Calculated properties

ScNi$_{4}$Si$_{3}$ (Amm2) was studied in PET-MAD, harmonic, on a structure that the potential relaxed and DFT didn't, where its lowest zone-center optical phonon frequency (MLIP, imaginary shown as negative) equals 26 cm-1, its ω$_{max}$(Γ) (MLIP, no LO-TO splitting) equals 523 cm-1, its lowest vibrational wavenumber among modes that double the unit cell (machine-learned force field, negative when imaginary) equals 13 cm-1, its frequency of the most unstable phonon mode with a machine-learned interatomic potential (negative, or 0 if all modes are stable) equals 0 cm-1, its maximum phonon frequency (machine-learning potential) equals 525 cm-1 and its mean phonon frequency ⟨ω⟩ (MLIP) equals 246 cm-1.

Within a learned potential, harmonic, on a structure that the potential relaxed and DFT didn't, La2NiMnO6 (R32) is found to have a lowest zone-center optical phonon frequency (MLIP, imaginary shown as negative) of 30 cm-1, an ω$_{max}$(Γ) (MLIP, no LO-TO splitting) of 690 cm-1, a lowest vibrational wavenumber among modes that double the unit cell (machine-learned force field, negative when imaginary) of 47 cm-1, a frequency of the most unstable phonon mode with a machine-learned interatomic potential (negative, or 0 if all modes are stable) of 0 cm-1, a maximum phonon frequency (machine-learning potential) of 693 cm-1 and a mean phonon frequency ⟨ω⟩ (MLIP) of 326 cm-1.

CaMnHf$_{2}$Se$_{6}$ (C2/m) was studied in PET-OMat, harmonic, on a structure that the potential relaxed and DFT didn't, where its lowest zone-center optical phonon frequency (MLIP, imaginary shown as negative) equals 52 cm-1, its ω$_{max}$(Γ) (MLIP, no LO-TO splitting) equals 214 cm-1, its lowest vibrational wavenumber among modes that double the unit cell (machine-learned force field, negative when imaginary) equals 22 cm-1, its frequency of the most unstable phonon mode with a machine-learned interatomic potential (negative, or 0 if all modes are stable) equals 0 cm-1, its maximum phonon frequency (machine-learning potential) equals 231 cm-1 and its mean phonon frequency ⟨ω⟩ (MLIP) equals 126 cm-1.

Al$_{2}$WO$_{5}$ (P2$_{1}$/c) was studied in PET-MAD, harmonic, on a structure that the potential relaxed and DFT didn't, where its lowest zone-center optical phonon frequency (MLIP, imaginary shown as negative) equals 61 cm-1, its ω$_{max}$(Γ) (MLIP, no LO-TO splitting) equals 875 cm-1, its lowest vibrational wavenumber among modes that double the unit cell (machine-learned force field, negative when imaginary) equals 29 cm-1, its frequency of the most unstable phonon mode with a machine-learned interatomic potential (negative, or 0 if all modes are stable) equals 0 cm-1, its maximum phonon frequency (machine-learning potential) equals 875 cm-1 and its mean phonon frequency ⟨ω⟩ (MLIP) equals 441 cm-1.

Within PET-MAD, harmonic, on a structure that the potential relaxed and DFT didn't, Ir$_{2}$MoO$_{7}$ (P2$_{1}$/c) is found to have a lowest zone-center optical phonon frequency (MLIP, imaginary shown as negative) of 12 cm-1, an ω$_{max}$(Γ) (MLIP, no LO-TO splitting) of 1000 cm-1, a lowest vibrational wavenumber among modes that double the unit cell (machine-learned force field, negative when imaginary) of 4 cm-1, a frequency of the most unstable phonon mode with a machine-learned interatomic potential (negative, or 0 if all modes are stable) of 0 cm-1, a maximum phonon frequency (machine-learning potential) of 1000 cm-1 and a mean phonon frequency ⟨ω⟩ (MLIP) of 403 cm-1.

HfTi$_{3}$O$_{5}$ (C2/m) was studied in PET-OMat, harmonic, on a structure that the potential relaxed and DFT didn't, where its lowest zone-center optical phonon frequency (MLIP, imaginary shown as negative) equals 25 cm-1, its ω$_{max}$(Γ) (MLIP, no LO-TO splitting) equals 756 cm-1, its lowest vibrational wavenumber among modes that double the unit cell (machine-learned force field, negative when imaginary) equals 13 cm-1, its frequency of the most unstable phonon mode with a machine-learned interatomic potential (negative, or 0 if all modes are stable) equals 0 cm-1, its maximum phonon frequency (machine-learning potential) equals 767 cm-1 and its mean phonon frequency ⟨ω⟩ (MLIP) equals 339 cm-1.

Cu4(SO4)Te (P1) was studied in PET-OMat, harmonic, on a structure that the potential relaxed and DFT didn't, where its lowest zone-center optical phonon frequency (MLIP, imaginary shown as negative) equals 38 cm-1, its ω$_{max}$(Γ) (MLIP, no LO-TO splitting) equals 1081 cm-1, its lowest vibrational wavenumber among modes that double the unit cell (machine-learned force field, negative when imaginary) equals 18 cm-1, its frequency of the most unstable phonon mode with a machine-learned interatomic potential (negative, or 0 if all modes are stable) equals 0 cm-1, its maximum phonon frequency (machine-learning potential) equals 1094 cm-1 and its mean phonon frequency ⟨ω⟩ (MLIP) equals 315 cm-1.

Within PET-MAD, harmonic, on a structure that the potential relaxed and DFT didn't, BaMgMoO$_{5}$ (P$\bar{1}$) is found to have a lowest zone-center optical phonon frequency (MLIP, imaginary shown as negative) of 19 cm-1, an ω$_{max}$(Γ) (MLIP, no LO-TO splitting) of 894 cm-1, a lowest vibrational wavenumber among modes that double the unit cell (machine-learned force field, negative when imaginary) of 8 cm-1, a frequency of the most unstable phonon mode with a machine-learned interatomic potential (negative, or 0 if all modes are stable) of 0 cm-1, a maximum phonon frequency (machine-learning potential) of 896 cm-1 and a mean phonon frequency ⟨ω⟩ (MLIP) of 346 cm-1.

Within PET-OMat, harmonic, on a structure that the potential relaxed and DFT didn't, CuMgMnPtSe$_{4}$ (P3m1) is found to have a lowest zone-center optical phonon frequency (MLIP, imaginary shown as negative) of 5 cm-1, an ω$_{max}$(Γ) (MLIP, no LO-TO splitting) of 326 cm-1, a lowest vibrational wavenumber among modes that double the unit cell (machine-learned force field, negative when imaginary) of -52 cm-1, a frequency of the most unstable phonon mode with a machine-learned interatomic potential (negative, or 0 if all modes are stable) of -52 cm-1 and a maximum phonon frequency (machine-learning potential) of 326 cm-1.

AuRhGe2S6 (Pc) was studied in PET-MAD, harmonic, on a structure that the potential relaxed and DFT didn't, where its lowest zone-center optical phonon frequency (MLIP, imaginary shown as negative) equals 13 cm-1, its ω$_{max}$(Γ) (MLIP, no LO-TO splitting) equals 445 cm-1, its lowest vibrational wavenumber among modes that double the unit cell (machine-learned force field, negative when imaginary) equals 5 cm-1, its frequency of the most unstable phonon mode with a machine-learned interatomic potential (negative, or 0 if all modes are stable) equals 0 cm-1, its maximum phonon frequency (machine-learning potential) equals 445 cm-1 and its mean phonon frequency ⟨ω⟩ (MLIP) equals 229 cm-1.

SrAgAl (Pmma) was studied in PET-MAD, harmonic, on a structure that the potential relaxed and DFT didn't, where its lowest zone-center optical phonon frequency (MLIP, imaginary shown as negative) equals 61 cm-1, its ω$_{max}$(Γ) (MLIP, no LO-TO splitting) equals 233 cm-1, its lowest vibrational wavenumber among modes that double the unit cell (machine-learned force field, negative when imaginary) equals 39 cm-1, its frequency of the most unstable phonon mode with a machine-learned interatomic potential (negative, or 0 if all modes are stable) equals 0 cm-1, its maximum phonon frequency (machine-learning potential) equals 234 cm-1 and its mean phonon frequency ⟨ω⟩ (MLIP) equals 126 cm-1.

Within PET-MAD, harmonic, on a structure that the potential relaxed and DFT didn't, CuSc3O6 (Pbam) is found to have a lowest zone-center optical phonon frequency (MLIP, imaginary shown as negative) of -19 cm-1, an ω$_{max}$(Γ) (MLIP, no LO-TO splitting) of 738 cm-1, a lowest vibrational wavenumber among modes that double the unit cell (machine-learned force field, negative when imaginary) of -109 cm-1, a frequency of the most unstable phonon mode with a machine-learned interatomic potential (negative, or 0 if all modes are stable) of -109 cm-1 and a maximum phonon frequency (machine-learning potential) of 744 cm-1.

Within PET-MAD, harmonic, on a structure that the potential relaxed and DFT didn't, Nb2MoTe4 (P63/m) is found to have a lowest zone-center optical phonon frequency (MLIP, imaginary shown as negative) of 50 cm-1, an ω$_{max}$(Γ) (MLIP, no LO-TO splitting) of 249 cm-1, a lowest vibrational wavenumber among modes that double the unit cell (machine-learned force field, negative when imaginary) of 26 cm-1, a frequency of the most unstable phonon mode with a machine-learned interatomic potential (negative, or 0 if all modes are stable) of 0 cm-1, a maximum phonon frequency (machine-learning potential) of 249 cm-1 and a mean phonon frequency ⟨ω⟩ (MLIP) of 147 cm-1.

BaFe$_{2}$GeSe$_{6}$ (P42$_{1}$2) was studied in PET-OMat, harmonic, on a structure that the potential relaxed and DFT didn't, where its lowest zone-center optical phonon frequency (MLIP, imaginary shown as negative) equals -26 cm-1, its ω$_{max}$(Γ) (MLIP, no LO-TO splitting) equals 311 cm-1, its lowest vibrational wavenumber among modes that double the unit cell (machine-learned force field, negative when imaginary) equals -26 cm-1, its frequency of the most unstable phonon mode with a machine-learned interatomic potential (negative, or 0 if all modes are stable) equals -26 cm-1 and its maximum phonon frequency (machine-learning potential) equals 311 cm-1.

Within PET-MAD, harmonic, on a structure that the potential relaxed and DFT didn't, Ca$_{3}$TiO$_{5}$ (P2$_{1}$/m) is found to have a lowest zone-center optical phonon frequency (MLIP, imaginary shown as negative) of 83 cm-1, an ω$_{max}$(Γ) (MLIP, no LO-TO splitting) of 797 cm-1, a lowest vibrational wavenumber among modes that double the unit cell (machine-learned force field, negative when imaginary) of 47 cm-1, a frequency of the most unstable phonon mode with a machine-learned interatomic potential (negative, or 0 if all modes are stable) of 0 cm-1, a maximum phonon frequency (machine-learning potential) of 804 cm-1 and a mean phonon frequency ⟨ω⟩ (MLIP) of 334 cm-1.

Within PET-OMat, harmonic, on a structure that the potential relaxed and DFT didn't, FeBi (P$\bar{1}$) is found to have a lowest zone-center optical phonon frequency (MLIP, imaginary shown as negative) of 3 cm-1, an ω$_{max}$(Γ) (MLIP, no LO-TO splitting) of 317 cm-1, a lowest vibrational wavenumber among modes that double the unit cell (machine-learned force field, negative when imaginary) of 2 cm-1 and a maximum phonon frequency (machine-learning potential) of 317 cm-1.